Computed values

| Formula | Space group | System | Functional | Remark | Result |
|---|---|---|---|---|---|
| amorphous phase of In-Ga-Zn-O with 2:1:3 cation stoichiometry | - | O atom (bonded to 2 Ga and 2 Zn; 3.99 Å from the defect) at an O vacancy holding one H (charge -1; as H on metal; the missing O was bonded to 2 In, 1 Ga and 1 Zn; nearest metals In at 1.8 Å, In at 2.2 Å, Ga at 2.4 Å, Zn at 2.8 Å and Zn at 3.4 Å) | HSE06 on r2SCAN geometries | such values missed their lab check; a learned potential made the glass; it may ionize in a larger cell; metals trap two of the electrons, and in HSE06 such forms are almost never as stable as charge +1; includes a lasting rearrangement of the glass | ¹⁷O NMR quadrupolar coupling parameter C_Q 2.23 MHz |
| 4H-silicon carbide | - | As(Si)–P(C) pair, hk pair with h on the C sublattice and k on the Si sublattice, net magnetic moment 1 μB when the charge is +1 and 0 μB when it is 0 | HISS | one charge is never the lowest (negative U); the same atoms are lower as another defect | configuration coordinate displacement ΔQ for the +1/0 transition 2.29 amu^½ Å; max. atomic displacement, +1/0 0.25 angstrom |
| monoclinic gallium oxide | - | Al(Ga)–Be(Ga) pair, charge 0, spin 1/2, on the Ga site with 4 O at a mean 1.84 Å and the Ga site with 6 O at a mean 2.00 Å, about C1 symmetry, nucleus: Be with 3 O at 1.60 to 1.65 Å, part of the defect, 2.01 Å from the atom with the most spin | HSE06 hybrid DFT | - | principal hyperfine value of Be-9, smallest in magnitude 0.00 MHz; intermediate-magnitude principal ⁹Be hyperfine value 2.93 MHz; principal hyperfine value of Be-9, largest in magnitude 2.96 MHz |
| Pd diffusion along the Σ5 (210)[001] symmetric tilt grain boundary in fcc Cu | - | - | RPBE | the same calculation in r2SCAN missed its lab check | activation energy for migration of the Pd–vacancy pair on Cu sites along [001] 0.62 eV; activation energy for migration of the Pd–vacancy pair on Cu sites along [12̄0] 0.68 eV; barrier to palladium migration by an interstitial or interstitialcy mechanism along [001] 0.99 eV; barrier to palladium migration by an interstitial or interstitialcy mechanism along [12̄0] 1.27 eV |
| reaction Zr(MeCp)2* → Zr(cyclo[C(CH3)CHCCHCH])(MeCp)* + H* on Al-terminated D023-ZrAl3(110) | - | - | optB88-vdW//rev-vdW-DF2 | the same calculation in rev-vdW-DF2 missed its lab check; the barrier may be too low, as DFT didn't follow the whole path | activation barrier relative to the adsorbed reactant 0.76 eV |
| amorphous Ga-Zn oxide (Ga:Zn = 1:5) | - | Zn atom (neighbours O at 1.96, 1.97 and 2.22 Å; nearest metal Zn at 2.60 Å; 2.19 Å from the defect) with the most spin in its sphere at an O vacancy holding one H (charge 0; as H on metal; the missing O was bonded to 4 Zn; nearest metals Zn at 1.9 Å, Zn at 1.9 Å, Zn at 2.2 Å, Zn at 2.7 Å and Zn at 2.9 Å) | r2SCAN meta-GGA | not checked against measurements; a learned potential made the glass; it may ionize in a larger cell; the isotropic part lacks core polarization; this form is never the stable one in HSE06 | isotropic HFCC of ⁶⁷Zn 338 MHz; zinc-67 principal hyperfine parameter A of smallest magnitude 327 MHz; ⁶⁷Zn HFC tensor principal value of intermediate magnitude 331 MHz; largest-magnitude principal value of the ⁶⁷Zn hyperfine tensor 356 MHz |
| HfZrO4 | Pc | Al on Zr's site next to F on O's site, polar orthorhombic phase, Hf and Zr in alternate (001) planes, charge +1, spin 1/2, on the O site with 2 Hf and 1 Zr at a mean 2.11 Å, about C1 symmetry, nucleus: F with 2 Hf at 2.11 to 2.26 Å and 1 Al at 2.29 Å, part of the defect, 2.92 Å from the atom with the most spin | r2SCAN on HSE06 geometries | a lower, rearranged state exists | Voronoi atomic spin population ρ -0.001 electrons |
| alpha-gallium nitride | - | Be(Ga)–Ca(Ga) pair, total spin moment of 1 μB in the +1 charge state and 0 μB in the 0 charge state | HSE06 hybrid DFT | - | configuration coordinate displacement ΔQ for the +1/0 transition 1.97 amu^½ Å; max. atomic displacement, +1/0 0.16 angstrom |
| reaction Ir(EtCp)(chd)* → Ir(EtCp)* + chd* on Ir(111) precovered with 7.4 O per nm² | - | 1.61 nm² cell, chd: 1,3-cyclohexadiene | r2SCAN+rVV10//rev-vdW-DF2 | the same calculation in rev-vdW-DF2 missed its lab check on clean surfaces' barriers; any barrier to entering the layer is left out; DFT didn't follow the whole path | transition-state energy relative to the gas-phase reactant -0.24 eV |
| Al₂O₃ on the Ga-terminated GaAs(001) surface | - | O atom (bonded to 1 Al at 1.76 Å, 1 Ga at 1.85 Å and 1 Mg at 1.99 Å; bonded to the added Mg; 0.5 Å into the amorphous Al2O3 from the interface) at a Ga dangling bond (backed by two As and one O) with Mg in place of the Ga (charge 0; at the interface) in a stack | r2SCAN ΔSCF on HSE06 geometries | atoms' shifts narrowly missed their lab check; one small model of the interface; includes a wider rearrangement of the stack; atoms move off their sites; the defect has rebonded away from its first site | O 1s BE shift (reference: mean peak position inside the amorphous Al₂O₃, defect absent) -1.74 eV |
| cobalt | P6₃/mmc, no. 194 | uniaxial strain ⊥ (101̄0), zero transverse strain | GGA-PBEsol | past the first instability in PBEsol | frequency of the softest non-translational phonon mode in a small supercell under 15% tensile strain (negative values denote imaginary modes) 2.36 THz; frequency of the softest non-translational phonon mode in a small supercell under 18% tensile strain (negative values denote imaginary modes) 1.65 THz; frequency of the softest non-translational phonon mode in a small supercell under 21% tensile strain (negative values denote imaginary modes) 0.86 THz |
| aqueous [Hf(C3H2O4)2(OH)2]²⁻ | - | octahedral, singlet, ligand bound by 4 carboxyl O; ligand, in any protonation state: malonate | ωB97M-V/SMD//B3LYP-D4 with no outer waters | - | HOMO level -9.935 eV; ε_LUMO (orbital may be diffuse) 0.829 eV; implicit solvation energy -704.0 kJ mol⁻¹; molecular dipole moment referenced to the center of mass 2.72 D |
| non-crystalline In-Ga oxide of metal composition In:Ga = 1:5 | - | Ga atom (with a share of the trapped electrons; neighbours O at 1.94, 1.95, 1.99 and 2.14 Å; nearest metal Ga at 2.44 Å; 1.71 Å from the defect) at an O vacancy with one H 3.0 Å away (charge -1; as H on metal; the missing O was bonded to 3 Ga; the metals nearest to the vacant site are Ga at 1.4 Å, Ga at 1.7 Å, Ga at 2.2 Å, Ga at 3.5 Å and Ga at 3.5 Å) | r2SCAN meta-GGA | a learned potential made the glass; metals trap two of the electrons, and in HSE06 such forms are almost never as stable as charge +1; includes a lasting rearrangement of the glass | s-electron gain inside the atomic sphere vs. the same atom with no defect 0.07 |
| non-crystalline Ga-Zn oxide of metal composition Ga:Zn = 2:1 | - | Ga atom (bonded to 4 O; 2.36 Å from the defect) at interstitial H (charge -1; as a hydroxyl; nearest metals Ga at 2.4 Å, Ga at 2.6 Å, Ga at 2.9 Å, Zn at 3.0 Å and Ga at 3.1 Å) | r2SCAN meta-GGA | such values missed their lab check; a learned potential made the glass; metals trap two of the electrons | C_Q(⁷¹Ga) 10.7 MHz; ηQ 0.62 |
| OH-functionalized amorphous SiO₂ at 4.1 OH/nm² | - | etch step (*O)SiF3 + Cl2(g) → *OCl + SiClF3(g) (Cl2 breaking the last Si-O back bond; once the site has reacted with 1 HF), Si center with bond distances of 1.56, 1.57 and 1.58 Å to F and 1.59 Å to O before reaction, 1.59 Å bond cleaved, 1.45 nm² simulation cell | r2SCAN+rVV10 | one patch of a glass that a learned potential made; one site of one small amorphous model; the surface is metastable, as it has a lower form | E_HOMO − E_vac of the slab (after the step, any gaseous product desorbed) -7.41 eV; E_LUMO of the reacted slab (E_vac = 0, any gas product removed) -3.20 eV; change in outward dipole moment per cell after the reaction step and removal of any gaseous product, relative to the surface before the step 0.03 e Å |
| *Si₃H₈ + *Br → *SiH₃SiH₂SiH₂ + *HBr on tetragonal MoSi₂(112), Si-terminated, with 6.5 Br/nm² preadsorbed | - | slab area 1.24 × 10⁻¹⁴ cm² per cell | rev-vdW-DF2 | this method missed its lab check on clean surfaces' barriers; the surface itself rearranges; the layer rearranges into a higher form than its reference, and a lower one may exist; the layer has a lower arrangement that the search missed; the barrier may be too high, as the path starts above the reactants' lowest state | reverse barrier height, Eb,rev, from products at infinite separation on the surface 1.37 eV |
| amorphous-phase Si₄O₅N₂ | - | reaction Si-O + HCl → Si-Cl + H-O of one molecule with one Si-O bond, one representative site, d(Si–O) = 1.64 Å, ∠Si–O–Si = 117°, attacked Si bound to 3 O + 1 N, leaving O to 2 Si | r2SCAN+rVV10 | barely checked against measurements; a learned potential made the glass; probably about 0.2 eV too low, to judge by coupled cluster on molecules | relative TS energy ΔETS (w.r.t. the gas-phase reactant and guest-free glass) 1.78 eV; reaction barrier measured from the molecule's most stable state beside the bond 0.92 eV |
| amorphous In-Ga-Zn oxide (In:Ga:Zn = 1:3:2) | - | O atom (of a hydroxyl; neighbours Ga at 1.91 Å (which has 4 O), Ga at 1.94 Å (5 O); H at 0.997 Å; 1.0 Å from the defect) at interstitial H (charge +1; as a hydroxyl; nearest metals Ga at 2.4 Å, Ga at 2.5 Å, Ga at 2.5 Å, Zn at 2.6 Å and In at 3.1 Å) | LAK ΔSCF on r2SCAN geometries | a learned potential made the glass; without the cell's charged background, about 0.2 eV higher per unit of positive charge | O 1s BE shift vs. mean O BE of the defect-free film 2.12 eV |
| SiH2(NEt2)2 adsorbed on Ge(100)-(2×1), with one H on each dimer atom | - | undissociated, 0.39 molecules/nm² | r2SCAN+rVV10 | not checked against measurements | adsorption energy (negative if bound) -0.61 eV |
| the reaction Ru(cymene)(tmm)* → Ru(CH2C(CH)CH2)(cymene)* + H* on Ru(0001) precovered with 7.5 CO per nm² | - | 1.59 nm² cell, cymene: p-cymene, tmm: trimethylenemethane | harmonic transition-state theory on r2SCAN+rVV10//rev-vdW-DF2 | the same calculation in rev-vdW-DF2 missed its lab check on clean surfaces' barriers; a lower path may have been missed; may be too fast, as any rise to the separated fragments isn't counted | log10 of the rate constant of the forward reaction in s⁻¹ at 200 °C 10.7; log10 of the rate constant of the forward reaction in s⁻¹ at 300 °C 11.1; log10 of the rate constant of the forward reaction in s⁻¹ at 400 °C 11.4 |
| amorphous phase of In-Ga-Zn-O with 3:1:1 cation stoichiometry | - | H atom (neighbours Zn at 1.70 Å (which has 3 O), Zn at 1.81 Å (3 O), In at 2.17 Å (5 O); nearest O at 2.57 and 2.86 Å) at an O vacancy holding one H (charge -1; as H on metal; the missing O was bonded to 2 In and 2 Zn; nearest metals Zn at 1.8 Å, Zn at 1.9 Å, In at 2.1 Å, In at 2.6 Å and Zn at 3.7 Å) | LAK on r2SCAN geometries | such values missed their lab check, which had only other elements; a learned potential made the glass; it may ionize in a larger cell; metals trap two of the electrons, and in HSE06 such forms are almost never as stable as charge +1 | quadrupolar coupling C_Q(²H) 0.047 MHz; ηQ 0.85 |
| monoclinic zirconia | - | C(O)–Nb(Zr) pair, charge -2, spin 1/2, on the O site with 4 Zr at a mean 2.21 Å, about C1 symmetry, nucleus: Zr with 7 O at 2.06 to 2.27 Å, 3.46 Å from the atom with the most spin | r2SCAN on HSE06 geometries | hardly checked against measurements for such a metal; the isotropic part lacks core polarization; in a test radical the isotropic part was over 25% off the all-electron value | ⁹¹Zr anisotropic hyperfine coupling constant b (A∥ = a + 2b) 0.23 MHz |
| gaseous MnCp(CO)(OH2) | - | name: aqua(carbonyl)(cyclopentadienyl)manganese | G0W0@ωB97X-D3(BJ)//ωB97X-D3(BJ) | not checked against measurements; a ground state's spin is unsure | binding energy of occupied level 25 counted down from the HOMO, degenerate levels counted once 33.1 eV; binding energy of occupied level 26 counted down from the HOMO, degenerate levels counted once 33.7 eV |
| F diffusion along the Σ5 (310)[001] symmetric tilt grain boundary in fcc Rh | - | - | r2SCAN meta-GGA | this method missed its lab check | activation energy for diffusion along [001] (including any defect formation energy) 1.52 eV; activation energy for diffusion along [13̄0] (including any defect formation energy) 1.02 eV; change in diffusion activation energy from bulk to boundary (direction of lowest activation energy) -1.44 eV; segregation-corrected activation energy difference, Qgb + E_seg − Q_bulk (easiest direction) -2.94 eV |
| hydroxylated (1̄11) surface of monoclinic HfO₂ with 2.3 terminal and 2.3 bridging OH groups per nm² | - | Ta atom (in C8H24N4Ta; bonded to 4 N, and to 2 O of the surface) of the adsorbed product of the step O-H* + Ta(NMe2)5 → O-Ta(NMe2)4* + HNMe2, areal coverage of 0.76 per square nanometer | r2SCAN on r2SCAN+rVV10 geometries | the product may have lower forms | ground-state partial charge on Ta from Bader analysis 2.71 e; net Bader charge of the core-ionized tantalum atom, core-hole charge included 2.45 e; Bader electrons gained by the adsorbate upon core-hole creation (overestimates the charge transfer) 0.33 |
| β-Si₃N₄(101̄0) with surface group densities of 4.5 nm⁻² for NH₂ and 4.5 nm⁻² for NH | - | etch step (*N)SiF3 + H2O(g) → *NH + SiF3(OH)(g) (H2O breaking the last Si-N back bond; once the site has reacted with 2 HF; the site also has a dative bond to *NH2), simulation box with 1.32 nm² in-plane area | transition-state theory on rev-vdW-DF2//r2SCAN+rVV10 | r2SCAN+rVV10 missed its lab check on barriers; a higher saddle may lie on the way | log10 of the forward rate per vacant site (s⁻¹) from the gas at a reactant partial pressure of 1 Torr and 25 °C -0.9; log10 of the forward rate per vacant site (s⁻¹) from the gas at a reactant partial pressure of 1 Torr and 250 °C 0.1; log10 of the forward rate per vacant site (s⁻¹) from the gas at a reactant partial pressure of 1 Torr and 600 °C 0.7; common logarithm of the rate coefficient in s⁻¹ for crossing the barrier from the adsorbed state at 25 °C -0.2; common logarithm of the rate coefficient in s⁻¹ for crossing the barrier from the adsorbed state at 250 °C 4.9; common logarithm of the rate coefficient in s⁻¹ for crossing the barrier from the adsorbed state at 600 °C 7.5 |
| cubic diamond (carbon) | - | Mg(C)–S(C) pair, charge +1, spin 1/2, about C3v symmetry, nucleus: S with 3 C at 1.75 Å and 1 Mg at 2.16 Å, part of the defect, 2.52 Å from the atom with the most spin | PBEsol on HSE06 geometries | - | ³³S quadrupolar coupling constant CQ 18.9 MHz; Voronoi atomic spin population ρ 0.109 electrons |
| Pd/o-ZrO₂/Pd stack in short circuit ((001)-oriented Pca2_1 film, (111)-oriented metal) | - | 8 cation layers thick, fcc Pd strained to match the film, abrupt interfaces, single domain, polarization referenced to cubic fluorite | spin-polarized r2SCAN+rVV10 on geometries relaxed without spin | the same calculation in HSE06 missed its lab check; the electrode is strained by up to 5.9% | φBp at the interface where P points from the film into the electrode 1.57 eV |
| activated complex through which GeH₄ oxidatively adds to Pt(CH₃)₂(CO)₂ in the gas phase to yield PtH(GeH₃)(CH₃)₂(CO)₂ | - | S = 0 pathway | ωB97X-D3(BJ) | - | absolute frequency of the imaginary mode 226 cm^-1; sum of Hirshfeld charges on the atoms of the first reactant 0.04 e |
| Si₄O₅N₂ on (001) silicon | - | added O atom (bonded to 1 H at 0.96 Å and 1 Si at 1.63 Å with an angle of 115°; 4.0 Å into the amorphous Si4O5N2 from the interface) at a Si dangling bond (backed by two N and one O) with added OH (charge 0; 4.2 Å into the amorphous Si4O5N2 from the interface) in a stack | r2SCAN ΔSCF on HSE06 geometries | atoms' shifts narrowly missed their lab check; one small model of the interface | O 1s BE shift (reference: mean peak position inside the amorphous Si₄O₅N₂, defect absent) -0.04 eV |
| amorphous phase of In-Ga-Zn-O with 3:2:1 cation stoichiometry | - | O atom (bonded to 3 In and 1 Zn; 2.82 Å from the defect) at interstitial H (charge +1; as a hydroxyl; nearest metals Ga at 2.5 Å, In at 2.6 Å, In at 2.8 Å, In at 3.1 Å and In at 3.3 Å) | r2SCAN meta-GGA | not checked against measurements; a learned potential made the glass; without the cell's charged background, about 0.2 eV higher per unit of positive charge; with the core hole its sign may differ | initial-state contribution to the O 1s binding energy shift from the average over O atoms in the defect-free film -0.24 eV; O 1s binding energy shift without final-state effects, relative to the same atom in the absence of the defect 0.04 eV |
| a 3-atom Nb cluster on monolayer 1T-PtSe2 | - | lowest form found, unreacted with the surface | r2SCAN+rVV10 | this method missed its lab check; an atom lies within the surface; includes the cost of undoing the adatoms' reaction with the surface; includes a reaction with the surface; rests on an intact structure that is metastable against reacting with the surface | average adatom–adatom binding energy per atom of the cluster, isolated-adatom reference (positive = attractive) -1.63 eV |